First-principles data

When potassium tantalate [No. 221] is calculated with r2SCAN meta-GGA (remark: doubtful: two programs disagree under PBEsol), the wavenumber of the lowest-lying optical phonon at the Brillouin zone centre (negative if imaginary) is 18.14 cm-1.